{"formula": "inverse trirutile Cr2WO6(110) slab", "sg": "P4_2/mnm, no. 136", "xc": "r²SCAN+U", "remark": "with the H2O and NH3 split", "relative energy of adsorption ΔE_ad(H2O) − ΔE_ad(NH3) at a surface metal or metalloid ion [eV]": -0.37}